First-principles data

When the reaction O-H* + Hf(MeCp)2Me(OMe) → O-Hf(MeCp)2(OMe)* + CH4 (Hf(MeCp)2Me(OMe) = methoxo(methyl)bis(methylcyclopentadienyl)hafnium) at a full inhibitor layer of bis(dimethylamino)dimethylsilane (bound by SiMe2(NMe2)2 + H* → SiC4H12N* + C2H7N; 1.7 per nm²) on amorphous HfO2 film surface with an areal OH density of 6.7/nm² (1.19 nm² periodic slab model) is calculated with r²SCAN+rVV10 (remark: not checked against measurements; a surface atom is drawn up, over an unknown barrier; one patch of a glass that a learned potential made), the reaction energy from the separated reactants to the adsorbed products is -0.91 eV.
When the reaction N-SiH(NMe2)2* + H → N-Si(NMe2)2* + H2 (hydrogen abstraction by a radical; following N-H* + SiH(NMe2)3 → N-SiH(NMe2)2* + HNMe2; the grafted Si is bonded to one NH of the surface) on β-Si3N4(0001) with 6.0 NH2 and 6.0 NH per nm² (1.50 nm² cell) is calculated with r²SCAN+rVV10 (remark: not checked against measurements), the overall reaction energy, from separated reactants to separated products is -0.59 eV, the E(separated products, best site found) − E(separated reactants) is -0.64 eV, the ΔE_rxn from the separated reactants to the adsorbed products, prior to desorption is -0.64 eV and the desorption energy of the gas-phase product is 0.05 eV.
We ran RPBE//rev-vdW-DF2 on bond scission in CH3C(C)CHCC* to give CH3C(C)CHC* and a carbon adatom on Ru(0001) with a pre-existing oxygen adlayer of 11.8 atoms per nm² (periodic surface cell of 1.02 square nanometres) (remark: not checked against measurements) and found that its energy change of the surface reaction, each species adsorbed on its own is 0.61 eV.
We ran r²SCAN+rVV10//rev-vdW-DF2 on the reaction MoO(NH2)Cl2* + H* → MoO(NH2)Cl* + HCl* on Mo/N-terminated β-Mo2N(001) (remark: this method puts whole depositions too far uphill) and found that its energy change of the surface reaction, each species adsorbed on its own is 2.31 eV.